* WTa$_2$S$_2$Se$_4$ in Cm: rVV10 lowest zone-centre optic mode frequency (negative when imaginary) 67.89 1/cm
* Sr$_2$ScBiO$_6$ in R$\bar{3}$: hybrid DFT (HSE06) (remark: without LO-TO splitting) maximum zone-center phonon frequency (no LO-TO splitting) 733 1/cm
* In$_2$BP$_3$ in I$\bar{4}$m2, -1.5% [001] uniaxial strain: DFT (r2SCAN) V/N 20 Å³/atom
* Zr$_2$RhHg in P4/mmm: hybrid DFT (HSE06) (remark: doubtful: it relaxed to a cell whose proportions differ from the given one's by over 8%) electronic density of states near the Fermi level (within about 0.2 eV) 0.711 states/eV per atom, Fermi-surface average of v$_F$ 3.990 10⁵ m/s, elastic stiffness c11 151.4 GPa, elastic stiffness c12 126.6 GPa, elastic stiffness c13 127.4 GPa, elastic stiffness c33 168.2 GPa
* CdZnSi$_2$As$_4$ in I$\bar{4}$, biaxially strained by +2% in the (100) plane: WC calculated direct band gap 0.564 eV
* AlBN$_2$ in P$\bar{4}$m2, biaxially strained by -1% in the (001) plane: DFT (LDA) calculated band gap E$_g$ 2.4 eV
* Al$_3$GaP$_2$As$_2$ in Amm2, -0.8% [100] uniaxial strain: r²SCAN+D3(BJ) E$_{strained}$ − E$_{unstrained}$ 0.565 meV atom⁻¹, uniaxial tensile stress (negative in compression) -1.065 GPa
* ScHfTaO$_6$ in P4$_2$nm, +4.5% [100] uniaxial strain: MACE-MPA-0+D3(BJ) (machine-learned potential) E$_{strained}$ − E$_{unstrained}$ 10.02 meV atom⁻¹, uniaxial tensile stress (negative in compression) 6.215 GPa